compound	space group	case	method	mean outward shift of the defect site's first shell of neighbours [Å]	largest shift of a host atom [Å]
tetragonal Cu8Sb3As	P4mm	neutral point defect As_Sb (site 3 of 3), 24 atoms/cell	DFT-PBEsol	-0.058	0.216
trigonal Ta3Nb2VN6	P3	neutral point defect v_Nb (6-fold site), 36 atoms/cell	DFT-PBE	0.054	0.153
orthorhombic Ti2NbCo8Al	Pmm2	neutral point defect Nb_Ti (next to 12 Co, 2 Nb and 2 Ti), 24 atoms/cell	DFT-PBEsol	0.009	0.022
hexagonal Ge3Si3N8	P-6	neutral point defect V_N (next to 1 Ge and 2 Si), 28 atoms/cell	DFT-PBEsol	-0.103	0.323
orthorhombic MgInAlO4	Imma	neutral point defect V_In, 28 atoms/cell	DFT-PBEsol	0.088	0.123
Zn4Te3S	P-43m	neutral Te-on-Zn antisite, 32-atom cell	DFT-PBEsol	0.278	0.663
TiSnO4	Pmn21	neutral O vacancy (next to 2 Sn and 1 Ti), 24-atom cell	DFT-PBEsol	-0.008	0.185
orthorhombic PtNi3Si4	Amm2	neutral point defect V_Ni (11-fold site), 32 atoms/cell	DFT-PBEsol	-0.034	0.099
tetragonal Mg2SnSiN4	I-4	neutral point defect V_Mg (site 2 of 2), 40 atoms/cell	DFT-PBE	0.212	0.213
triclinic Pb2SeTe	P1	neutral point defect Te_Pb (site 5 of 6), 24 atoms/cell	DFT-r2SCAN	0.025	0.373
trigonal SnGe5	P3m1	neutral point defect V_Ge (site 5 of 5), 24 atoms/cell	DFT-PBE	-0.292	0.317
trigonal Au2Cu	P-3m1	neutral point defect V_Au, 27 atoms/cell	DFT-PBE	-0.060	0.102
TaNbCo6	P4/mmm	neutral Co vacancy (next to 8 Co and 4 Nb), 32-atom cell	DFT-PBE	-0.015	0.068
trigonal In2AlSbAs2	P3m1	neutral point defect V_Sb, 24 atoms/cell	DFT-PBEsol	-0.242	0.516
cubic Li2CdPd	Fm-3m	neutral point defect V_Pd, 32 atoms/cell	DFT-r2SCAN	-0.040	0.135
hexagonal TaWS2Se2	P-6m2	neutral point defect V_Se, 24 atoms/cell	r²SCAN+D3(BJ)	-0.076	0.089
orthorhombic Ti3MoSi4	Pmmm	neutral point defect V_Ti (site 3 of 3), (010) biaxial strain ε = -1.5% (indexed on the ordered crystal's axes), 32 atoms per cell	DFT-PBEsol	-0.073	0.209
trigonal Sc2MnGeTe5	P3m1	neutral point defect V_Mn, 36 atoms/cell	rev-vdW-DF2	-0.005	0.253
orthorhombic TaWC2	Pmm2	neutral point defect V_Ta, 32 atoms/cell	DFT-r2SCAN	0.148	0.173
rhombohedral HfOs	R-3m	neutral point defect Hf_Os, (111)-oriented, in-plane biaxial strain of +2%, supercell size 32 atoms	DFT-PBE	0.067	0.071
rhombohedral ScZnInO4	R3m	neutral point defect V_Zn, 28 atoms/cell	DFT-r2SCAN	0.266	0.334
trigonal Zr6MnTe2	P31m	neutral point defect Mn_Zr (13-fold site), 27 atoms/cell	DFT-PBE	-0.032	0.136
GeSi3	P2/m	neutral Si vacancy (next to 4 Si), 32-atom cell	DFT-PBEsol	-0.582	2.110
rhombohedral MnNiTi2O6	R3	neutral point defect V_Ti (3-fold site), 40 atoms/cell	DFT-PBE	0.263	0.278
cubic YNiSb	F-43m	neutral point defect Ni_Sb, 24 atoms/cell	DFT-r2SCAN	0.036	0.056
tetragonal MgZnO2	P-4m2	neutral point defect V_Zn, 32 atoms/cell	DFT (LDA)	0.236	0.240
orthorhombic HfZr3O8	Pmm2	neutral point defect V_O (site 6 of 6), 24 atoms/cell	DFT (LDA)	-0.053	0.102
cubic RuO2	Pa-3	neutral point defect V_O, 24 atoms/cell	DFT-PBEsol	0.038	0.066
hexagonal Cu3Sn	P63/mmc	neutral point defect V_Sn, 24 atoms/cell	DFT-r2SCAN	-0.070	0.161
monoclinic PtPdTe2S2	Pm	neutral point defect S_Te (9-fold site), 24 atoms/cell	PBE+D3(BJ)	0.012	0.165
tetragonal Hf3ZrO8	I-42m	neutral point defect V_O (10-fold site), 24 atoms/cell	DFT-PBEsol	-0.060	0.211
B2 AlIr	Pm-3m	neutral point defect V_Ir, 32 atoms/cell	DFT-r2SCAN	-0.119	0.119